Task: estimate the DFT-PBEsol result for TaCoNiSi3(11-20) surface (space group #160) (3.9 Å slab).
Answer: surface energy γ 2.13 J m⁻²